crystal, symmetry, system, functional, remark, work function [eV]
RhV(101), "P4/mmm, No. 123", 6.5 Å film, r2SCAN+rVV10, -, 4.8
Mo5W4Zr(110), "P4/mmm, No. 123", 8.9 Å film, DFT (PBEsol), -, 4.7
FeAl, Imma, "(001) surface, 8.2 Å film", hybrid DFT (HSE06), "doubtful: the cells may be in different spin or electronic states, so their differences needn't come from the stated change", 4.4
Sc2TiAs3, I4/mmm, "(110) surface, 8.0 Å film", DFT (r2SCAN), -, 3.9